DFT results

With DFT-r2SCAN, we obtain for Ba2RhAu3In4 (P-4m2) a first-neighbor distance r(Au–In) of 2.72 Å, a first-neighbor distance r(Rh–In) of 2.72 Å and a first-neighbor distance r(Ba–Rh) of 3.60 Å.

With DFT-r2SCAN, we obtain for La$_{4}$Ru$_{2}$In$_{5}$ (P2/m) a first-neighbor distance r(La–Ru) of 2.77 Å, a first-neighbor distance r(Ru–In) of 2.89 Å and a closest In–In contact distance of 2.99 Å.